DFT-LDA run on CuZr (Pm-3m) finished: electronic DOS in a window of about ±0.2 eV centered on the Fermi energy = 1.310 states/eV per atom, average electron speed at the Fermi level = 3.136 10⁵ m/s
PBE+D3(BJ) run on Nb2O3Se (P3m1) finished: electronic DOS in a window of about ±0.2 eV centered on the Fermi energy = 1.013 states/eV per atom
r2SCAN meta-GGA run on AgCu₂Pb (No. 216), on the lattice of AgCu2Sn finished: electronic DOS in a window of about ±0.2 eV centered on the Fermi energy = 0.201 states/eV per atom, average electron speed at the Fermi level = 12.28 10⁵ m/s
DFT (PBEsol) run on TaSi₄C₃Ge₂ (No. 156), at 0.5 GPa finished: electronic DOS in a window of about ±0.2 eV centered on the Fermi energy = 0.305 states/eV per atom
rev-vdW-DF2 run on TiCoSi₄ (No. 22), at 20 GPa finished: electronic DOS in a window of about ±0.2 eV centered on the Fermi energy = 0.643 states/eV per atom
DFT (PBE) run on PtAuAg₂Zn₄ (No. 47), on the lattice of PtAuCu2Zn4 finished: electronic DOS in a window of about ±0.2 eV centered on the Fermi energy = 0.270 states/eV per atom
GFN1-xTB (tight binding) run on NbWS₃Se (No. 156), -1.2% biaxial strain in the (0001) plane (remark: doubtful: the average over energy may be far from the value at the Fermi level itself, and can even change the other way) finished: electronic DOS in a window of about ±0.2 eV centered on the Fermi energy = 0.757 states/eV per atom
r2SCAN meta-GGA run on RuFeGa₂ (No. 123), at 6 GPa finished: electronic DOS in a window of about ±0.2 eV centered on the Fermi energy = 0.903 states/eV per atom, average electron speed at the Fermi level = 3.201 10⁵ m/s, degree of spin polarisation around E_F = -66.52 %
RPBE run on CdPbSbCl (P3m1) finished: electronic DOS in a window of about ±0.2 eV centered on the Fermi energy = 0.336 states/eV per atom
TPSS run on HfSi3C2Ge2 (P3m1) finished: electronic DOS in a window of about ±0.2 eV centered on the Fermi energy = 0.338 states/eV per atom
WC run on La₂CoNi (No. 160), at 2 GPa finished: electronic DOS in a window of about ±0.2 eV centered on the Fermi energy = 1.192 states/eV per atom
DFT (PBEsol) run on thorium hexaboride (No. 221), +1.6% biaxial strain in the (001) plane, other dimensions held finished: electronic DOS in a window of about ±0.2 eV centered on the Fermi energy = 0.234 states/eV per atom, energy difference ΔE with respect to the unstrained lattice = 8.592 meV per atom, direction-averaged in-plane stress σ_ip (positive for tension) = 8.486 GPa
r2SCAN meta-GGA run on carborundum (No. 8) finished: electronic DOS in a window of about ±0.2 eV centered on the Fermi energy = 0.145 states/eV per atom
DFT (PBEsol) run on TiGeSi (Fdd2) finished: electronic DOS in a window of about ±0.2 eV centered on the Fermi energy = 0.367 states/eV per atom
DFT (PBE) run on Ge₇Sn (No. 38) (remark: doubtful) finished: electronic DOS in a window of about ±0.2 eV centered on the Fermi energy = 0.053 states/eV per atom
DFT (PBE) run on NbOTe (No. 31), at 10 GPa finished: electronic DOS in a window of about ±0.2 eV centered on the Fermi energy = 0.571 states/eV per atom